Within r2SCAN meta-GGA, LaRhGa11 [C2/m] is found to have a number of 5d electrons per lanthanum atom in filled states of 2.1, an occupied La 5d band centre relative to E<sub>F</sub> of -2.62 eV, a number of 4f electrons per lanthanum atom in filled states of 0.2, an occupied La 4f band centre relative to E<sub>F</sub> of -1.20 eV, a number of 4d electrons per rhodium atom in filled states of 8.4 and an occupied Rh 4d band centre relative to E<sub>F</sub> of -2.98 eV.

Within r2SCAN meta-GGA, U3Ni4P4 [Immm] is found to have a number of 6d electrons per uranium atom in filled states of 2.9, a number of 5f electrons per uranium atom in filled states of 3.0, an occupied U 5f band centre relative to E<sub>F</sub> of -0.72 eV, a number of 3d electrons per nickel atom in filled states of 8.8, an occupied Ni 3d band centre relative to E<sub>F</sub> of -2.50 eV and a number of 3p electrons per phosphorus atom in filled states of 3.5.

CaCuGa<sub>4</sub> [Cmcm] was studied in r2SCAN meta-GGA, where its number of 3d electrons per copper atom in filled states equals 9.7, its occupied Cu 3d band centre relative to E<sub>F</sub> equals -3.99 eV, its number of 4s electrons per gallium atom in filled states equals 1.2, its occupied Ga 4s band centre relative to E<sub>F</sub> equals -6.20 eV, its number of 4p electrons per gallium atom in filled states equals 2.3 and its occupied Ga 4p band centre relative to E<sub>F</sub> equals -3.53 eV.

Within r2SCAN meta-GGA, LuSc<sub>2</sub>Pd<sub>4</sub>Si<sub>4</sub> [Immm] is found to have a number of 4d electrons per palladium atom in filled states of 9.2, an occupied Pd 4d band centre relative to E<sub>F</sub> of -4.11 eV, a number of 3p electrons per silicon atom in filled states of 3.1 and an occupied Si 3p band centre relative to E<sub>F</sub> of -3.49 eV.

Ba12Rh5Ag [C2/m] was studied in r²SCAN+rVV10, where its number of 5p electrons per barium atom in filled states equals 6.0, its occupied Ba 5p band centre relative to E<sub>F</sub> equals -13.78 eV, its number of 4d electrons per rhodium atom in filled states equals 9.1, its occupied Rh 4d band centre relative to E<sub>F</sub> equals -1.53 eV, its number of 4d electrons per silver atom in filled states equals 9.9 and its occupied Ag 4d band centre relative to E<sub>F</sub> equals -5.11 eV.

Within r2SCAN meta-GGA, NaCaVO<sub>4</sub> [Cmcm] is found to have a number of 3d electrons per vanadium atom in filled states of 3.0, a barycentre of the filled part of the V 3d band referenced to the valence band edge E<sub>v</sub> of -2.76 eV, a number of 2p electrons per oxygen atom in filled states of 5.0 and a barycentre of the filled part of the O 2p band referenced to the valence band edge E<sub>v</sub> of -1.65 eV.

Within r²SCAN+rVV10, C<sub>34</sub>H<sub>32</sub>Cl<sub>4</sub>CuN<sub>6</sub>O<sub>2</sub> [P-1] is found to have a number of 2p electrons per carbon atom in filled states of 2.8, a barycentre of the filled part of the C 2p band referenced to the valence band edge E<sub>v</sub> of -5.06 eV, a number of 2p electrons per oxygen atom in filled states of 4.4, a barycentre of the filled part of the O 2p band referenced to the valence band edge E<sub>v</sub> of -3.99 eV, a number of 3p electrons per chlorine atom in filled states of 5.4 and a barycentre of the filled part of the Cl 3p band referenced to the valence band edge E<sub>v</sub> of -2.45 eV.

Within r²SCAN+rVV10, Rb<sub>3</sub>LiSc<sub>2</sub>Cl<sub>9</sub> [P-3m1] is found to have a number of 4p electrons per rubidium atom in filled states of 6.0, an occupied Rb 4p band centre relative to E<sub>F</sub> of -12.97 eV, a number of 3d electrons per scandium atom in filled states of 1.5, an occupied Sc 3d band centre relative to E<sub>F</sub> of -4.68 eV, a number of 3p electrons per chlorine atom in filled states of 5.6 and an occupied Cl 3p band centre relative to E<sub>F</sub> of -5.81 eV.

Within r²SCAN+rVV10, Ti<sub>3</sub>VTe<sub>8</sub> [R-3m] is found to have a number of 3d electrons per titanium atom in filled states of 2.8, an occupied Ti 3d band centre relative to E<sub>F</sub> of -2.28 eV, a number of 3d electrons per vanadium atom in filled states of 3.8, an occupied V 3d band centre relative to E<sub>F</sub> of -1.59 eV, a number of 5s electrons per tellurium atom in filled states of 1.8 and an occupied Te 5s band centre relative to E<sub>F</sub> of -11.06 eV.

Within r2SCAN meta-GGA, La<sub>2</sub>Pd<sub>15</sub>Ag<sub>2</sub> [R-3m] is found to have a number of 5d electrons per lanthanum atom in filled states of 1.8, an occupied La 5d band centre relative to E<sub>F</sub> of -2.69 eV, a number of 4f electrons per lanthanum atom in filled states of 0.2, an occupied La 4f band centre relative to E<sub>F</sub> of -1.99 eV, a number of 4d electrons per palladium atom in filled states of 9.3 and an occupied Pd 4d band centre relative to E<sub>F</sub> of -2.52 eV.

Within r2SCAN meta-GGA, Mg<sub>17</sub>AgAl<sub>11</sub> [Cm] is found to have a number of 4d electrons per silver atom in filled states of 9.8, an occupied Ag 4d band centre relative to E<sub>F</sub> of -5.74 eV, a number of 3p electrons per aluminum atom in filled states of 3.1 and an occupied Al 3p band centre relative to E<sub>F</sub> of -3.18 eV.

La<sub>5</sub>Pb<sub>3</sub>Se [P6<sub>3</sub>/mcm] was studied in r2SCAN meta-GGA, where its number of 6p electrons per lead atom in filled states equals 3.0, its occupied Pb 6p band centre relative to E<sub>F</sub> equals -1.48 eV, its number of 4p electrons per selenium atom in filled states equals 4.4 and its occupied Se 4p band centre relative to E<sub>F</sub> equals -4.12 eV.

HfPdAu<sub>2</sub> [Pmmn] was studied in r2SCAN meta-GGA, where its number of 5d electrons per hafnium atom in filled states equals 3.0, its occupied Hf 5d band centre relative to E<sub>F</sub> equals -3.27 eV, its number of 4d electrons per palladium atom in filled states equals 9.3, its occupied Pd 4d band centre relative to E<sub>F</sub> equals -3.31 eV, its number of 5d electrons per gold atom in filled states equals 9.6 and its occupied Au 5d band centre relative to E<sub>F</sub> equals -5.18 eV.

Within r2SCAN meta-GGA, LaNi<sub>2</sub>GaAs [P4/nmm] is found to have a number of 5d electrons per lanthanum atom in filled states of 2.3, an occupied La 5d band centre relative to E<sub>F</sub> of -2.73 eV, a number of 4f electrons per lanthanum atom in filled states of 0.2, an occupied La 4f band centre relative to E<sub>F</sub> of -1.86 eV, a number of 3d electrons per nickel atom in filled states of 8.9 and an occupied Ni 3d band centre relative to E<sub>F</sub> of -1.76 eV.

C<sub>6</sub>H<sub>18</sub>Br<sub>4</sub>N<sub>2</sub>Po [Cc] was studied in r²SCAN+rVV10, where its number of 2p electrons per nitrogen atom in filled states equals 3.7, its barycentre of the filled part of the N 2p band referenced to the valence band edge E<sub>v</sub> equals -9.12 eV, its number of 1s electrons per hydrogen atom in filled states equals 0.6, its barycentre of the filled part of the H 1s band referenced to the valence band edge E<sub>v</sub> equals -6.49 eV, its number of 2p electrons per carbon atom in filled states equals 3.0 and its barycentre of the filled part of the C 2p band referenced to the valence band edge E<sub>v</sub> equals -5.66 eV.

Within r2SCAN meta-GGA, ADP (NH<sub>6</sub>PO<sub>4</sub>) [I-42d] is found to have a number of 2p electrons per nitrogen atom in filled states of 4.2, a barycentre of the filled part of the N 2p band referenced to the valence band edge E<sub>v</sub> of -6.47 eV, a number of 1s electrons per hydrogen atom in filled states of 0.4, a barycentre of the filled part of the H 1s band referenced to the valence band edge E<sub>v</sub> of -6.71 eV, a number of 3p electrons per phosphorus atom in filled states of 1.1 and a barycentre of the filled part of the P 3p band referenced to the valence band edge E<sub>v</sub> of -4.73 eV.

NiSnSb [Pmn21] was studied in r2SCAN meta-GGA, where its number of 5s electrons per antimony atom in filled states equals 1.7, its occupied Sb 5s band centre relative to E<sub>F</sub> equals -9.35 eV, its number of 5p electrons per antimony atom in filled states equals 3.3 and its occupied Sb 5p band centre relative to E<sub>F</sub> equals -3.20 eV.

Within r2SCAN meta-GGA, NiAl5 [I4/mcm] is found to have a number of 3d electrons per nickel atom in filled states of 8.9, an occupied Ni 3d band centre relative to E<sub>F</sub> of -2.97 eV, a number of 3p electrons per aluminum atom in filled states of 2.2 and an occupied Al 3p band centre relative to E<sub>F</sub> of -4.19 eV.

HfIr<sub>2</sub> [I4<sub>1</sub>/amd] was studied in r2SCAN meta-GGA, where its number of 5d electrons per hafnium atom in filled states equals 3.0, its occupied Hf 5d band centre relative to E<sub>F</sub> equals -3.11 eV, its number of 5d electrons per iridium atom in filled states equals 7.9 and its occupied Ir 5d band centre relative to E<sub>F</sub> equals -2.96 eV.

Ba<sub>6</sub>InI<sub>5</sub> [C2/m] was studied in r²SCAN+rVV10, where its number of 5p electrons per barium atom in filled states equals 6.0, its occupied Ba 5p band centre relative to E<sub>F</sub> equals -14.99 eV, its number of 5s electrons per indium atom in filled states equals 1.6, its occupied In 5s band centre relative to E<sub>F</sub> equals -4.67 eV, its number of 5p electrons per indium atom in filled states equals 4.0 and its occupied In 5p band centre relative to E<sub>F</sub> equals -0.65 eV.

Eu<sub>3</sub>Ni<sub>4</sub>Ga<sub>4</sub> [I-43m] was studied in r2SCAN meta-GGA, where its number of 5d electrons per europium atom in filled states equals 1.8, its occupied Eu 5d band centre relative to E<sub>F</sub> equals -2.96 eV, its number of 4f electrons per europium atom in filled states equals 6.8, its occupied Eu 4f band centre relative to E<sub>F</sub> equals -0.35 eV, its number of 3d electrons per nickel atom in filled states equals 8.8 and its occupied Ni 3d band centre relative to E<sub>F</sub> equals -1.97 eV.

La<sub>5</sub>Au<sub>3</sub>Al<sub>17</sub> [I4mm] was studied in r2SCAN meta-GGA, where its number of 5d electrons per lanthanum atom in filled states equals 2.3, its occupied La 5d band centre relative to E<sub>F</sub> equals -2.43 eV, its number of 4f electrons per lanthanum atom in filled states equals 0.2, its occupied La 4f band centre relative to E<sub>F</sub> equals -1.62 eV, its number of 5d electrons per gold atom in filled states equals 9.5 and its occupied Au 5d band centre relative to E<sub>F</sub> equals -5.87 eV.

ordered Cs<sub>0.6</sub>Na<sub>0.4</sub>I<sub>0.6</sub>Br<sub>0.4</sub> [I4/mmm] was studied in r²SCAN+rVV10, where its number of 5p electrons per cesium atom in filled states equals 6.0, its barycentre of the filled part of the Cs 5p band referenced to the valence band edge E<sub>v</sub> equals -7.17 eV, its number of 5p electrons per iodine atom in filled states equals 5.7, its barycentre of the filled part of the I 5p band referenced to the valence band edge E<sub>v</sub> equals -0.57 eV, its number of 4p electrons per bromine atom in filled states equals 5.8 and its barycentre of the filled part of the Br 4p band referenced to the valence band edge E<sub>v</sub> equals -1.55 eV.

Tm8CoIn3 [P63mc] was studied in r2SCAN meta-GGA, where its number of 5p electrons per indium atom in filled states equals 2.6 and its occupied In 5p band centre relative to E<sub>F</sub> equals -1.89 eV.

Y<sub>3</sub>MgFe<sub>8</sub> [R3m] was studied in r2SCAN meta-GGA, where its number of 4d electrons per yttrium atom in filled states equals 2.5, its occupied Y 4d band centre relative to E<sub>F</sub> equals -1.91 eV, its number of 3d electrons per iron atom in filled states equals 6.8 and its occupied Fe 3d band centre relative to E<sub>F</sub> equals -2.18 eV.

Within r2SCAN meta-GGA, SrSc4Si5O17 [P21/m] is found to have a number of 3d electrons per scandium atom in filled states of 1.1, a barycentre of the filled part of the Sc 3d band referenced to the valence band edge E<sub>v</sub> of -2.74 eV, a number of 3p electrons per silicon atom in filled states of 0.9, a barycentre of the filled part of the Si 3p band referenced to the valence band edge E<sub>v</sub> of -4.07 eV, a number of 2p electrons per oxygen atom in filled states of 5.1 and a barycentre of the filled part of the O 2p band referenced to the valence band edge E<sub>v</sub> of -2.38 eV.

Ba<sub>7</sub>Sc<sub>6</sub>Al<sub>2</sub>O<sub>19</sub> [P6<sub>3</sub>/mmc] was studied in r2SCAN meta-GGA, where its number of 5p electrons per barium atom in filled states equals 5.9, its barycentre of the filled part of the Ba 5p band referenced to the valence band edge E<sub>v</sub> equals -10.94 eV, its number of 3d electrons per scandium atom in filled states equals 1.3, its barycentre of the filled part of the Sc 3d band referenced to the valence band edge E<sub>v</sub> equals -2.21 eV, its number of 3p electrons per aluminum atom in filled states equals 0.8 and its barycentre of the filled part of the Al 3p band referenced to the valence band edge E<sub>v</sub> equals -3.04 eV.

Within r2SCAN meta-GGA, elpasolite Cs<sub>2</sub>KAlF<sub>6</sub> is found to have a number of 2p electrons per fluorine atom in filled states of 5.8 and a barycentre of the filled part of the F 2p band referenced to the valence band edge E<sub>v</sub> of -1.09 eV.

Within r2SCAN meta-GGA, MgPd<sub>8</sub>Te<sub>2</sub> [P-1] is found to have a number of 4d electrons per palladium atom in filled states of 9.4, an occupied Pd 4d band centre relative to E<sub>F</sub> of -2.78 eV, a number of 5s electrons per tellurium atom in filled states of 1.7, an occupied Te 5s band centre relative to E<sub>F</sub> of -12.86 eV, a number of 5p electrons per tellurium atom in filled states of 3.9 and an occupied Te 5p band centre relative to E<sub>F</sub> of -5.32 eV.

Within r²SCAN+rVV10, La<sub>5</sub>Te<sub>7</sub> [C2/m] is found to have a number of 5d electrons per lanthanum atom in filled states of 1.9, a number of 4f electrons per lanthanum atom in filled states of 0.2, an occupied La 4f band centre relative to E<sub>F</sub> of -2.57 eV, a number of 5s electrons per tellurium atom in filled states of 1.7, an occupied Te 5s band centre relative to E<sub>F</sub> of -11.58 eV and a number of 5p electrons per tellurium atom in filled states of 4.5.

BaMgPt<sub>2</sub>Sn [I-4m2] was studied in r2SCAN meta-GGA, where its number of 5p electrons per barium atom in filled states equals 6.0, its occupied Ba 5p band centre relative to E<sub>F</sub> equals -13.43 eV, its number of 5d electrons per platinum atom in filled states equals 9.3, its occupied Pt 5d band centre relative to E<sub>F</sub> equals -3.20 eV, its number of 5s electrons per tin atom in filled states equals 1.6 and its occupied Sn 5s band centre relative to E<sub>F</sub> equals -7.66 eV.

Ti<sub>2</sub>PbC [P6<sub>3</sub>/mmc] was studied in r2SCAN meta-GGA, where its number of 3d electrons per titanium atom in filled states equals 2.8, its occupied Ti 3d band centre relative to E<sub>F</sub> equals -2.56 eV, its number of 6s electrons per lead atom in filled states equals 1.6, its occupied Pb 6s band centre relative to E<sub>F</sub> equals -9.19 eV, its number of 6p electrons per lead atom in filled states equals 2.8 and its number of 2p electrons per carbon atom in filled states equals 3.4.